Computed values

triclinic K₂VS₃ in P1̄, #2 was studied in r²SCAN+rVV10, where its magnetization M equals 0.00 μB per atom.

orthorhombic CePt₄P₂ in Pnma, #62 was studied in r2SCAN, where its magnetization M equals 0.00 μB per atom.

Within r2SCAN, monoclinic Sr₄Ca₃Zn₂ in C2/m, #12 is found to have a magnetization M of 0.07 μB per atom.

Within r2SCAN, Ca2Mn2N3 in C2/m is found to have a magnetization M of 0.00 μB per atom.

Within r2SCAN, orthorhombic Mg₁₄NbGa in Amm2, #38 is found to have a magnetization M of 0.00 μB per atom.

Within r²SCAN+U, Cu2Ti3V(PO4)6 in P1 is found to have a magnetization M of 0.03 μB per atom.

Within r²SCAN+rVV10, Li3CeU3Se8 in R-3m is found to have a magnetization M of 0.60 μB per atom.

Within r²SCAN+rVV10, Ba2USbSe6 in P21/c is found to have a magnetization M of 0.00 μB per atom.